When a free-standing (110) slab of nonpolar orthorhombic (Pbcn) HfO<sub>2</sub> with 2 cation layers (orientation given in the axes of a 4.9 × 5.7 × 5.2 Å cell, both faces clean) is calculated with r²SCAN+rVV10 (remark: not checked against measurements), the average bond length in cation layer 1 from the surface (averaged over both surfaces) is 2.048 Å.
We ran r²SCAN+rVV10 on a free-standing (110) slab of tetragonal (P42/nmc) Hf<sub>0.5</sub>Zr<sub>0.5</sub>O<sub>2</sub> with 6 cation layers (indices based on a 3.6 × 3.6 × 5.2 Å unit cell, alternating Hf/Zr layers, 1 extra O (peroxo) per 26 Å² on each side) (remark: not checked against measurements; it may have no barrier to the lower form; only metastable) and found that its average nearest-neighbour bond length in cation plane 1 starting from the higher-vacuum-level face is 2.121 Å, its average nearest-neighbour bond length in cation plane 2 starting from the higher-vacuum-level face is 2.149 Å, its average nearest-neighbour bond length in cation plane 3 starting from the higher-vacuum-level face is 2.150 Å, its average nearest-neighbour bond length in cation plane 4 starting from the higher-vacuum-level face is 2.144 Å, its average nearest-neighbour bond length in cation plane 5 starting from the higher-vacuum-level face is 2.145 Å and its average nearest-neighbour bond length in cation plane 6 starting from the higher-vacuum-level face is 2.121 Å.
When a free-standing (111) slab of nonpolar orthorhombic (Pbcn) ZrO<sub>2</sub> with 5 cation layers (indices referred to a 5.0 × 5.6 × 5.2 Å cell, in-plane lattice parameters optimized, as-cut areas used, clean surfaces) is calculated with r²SCAN+rVV10 (remark: not checked against measurements; the Pbcn crystal isn't quite a minimum; the film left that phase as it relaxed, and what it became depends on the search), the average bond length in cation layer 1 from the surface (averaged over both surfaces) is 2.146 Å, the average bond length in cation layer 2 from the surface (averaged over both surfaces) is 2.133 Å and the average bond length in cation layer 3 from the surface (averaged over both surfaces) is 2.133 Å.